{"compound": "Y7PBr12", "space_group": "R-3", "method": "r²SCAN+rVV10", "principal component of the electric field gradient at the phosphorus site [×10²¹ V/m²]": 0.28, "(Vxx − Vyy)/Vzz at the P site": 0.00}
{"compound": "Ca2FeAuN", "space_group": "P4/mmm", "method": "r2SCAN", "volume-normalized absorption cross section of a small nanosphere in water (400–700 nm) [μm²/μm³]": 24, "volume-normalized absorption cross section of a small nanosphere in water (700–1350 nm) [μm²/μm³]": 9.0}
{"compound": "KAu4In2", "space_group": "I4/mcm", "method": "r2SCAN", "In 5p electron count per atom (filled states)": 2.3, "EF-referenced center of mass of the occupied In 5p partial DOS [eV]": -3.38}
{"compound": "Sn2AsTe", "space_group": "R-3m", "method": "r²SCAN+rVV10", "spectral width of the hyperbolic regime [eV]": 0.03, "average imaginary part of the interband relative permittivity (800–2500 nm)": 18}